First-principles data

Calculations on As₂Mg₂Zn(10-12) surface in P3m1 with DFT (r2SCAN) yield a surface energy of 0.6 J/m2. With r²SCAN+D4, we obtain for the (11-2) surface of Cu2SiSe3 in Cc a surface energy of 0.6 J/m2. Calculations on CoSnZr(11-21) surface in P-62m with DFT (r2SCAN) yield a surface energy of 1.5 J/m2. Calculations on Mg₂N₈Si₅(11-1) surface in Cc with DFT (r2SCAN) (remark: may be polar) yield a surface energy of 2.4 J/m2.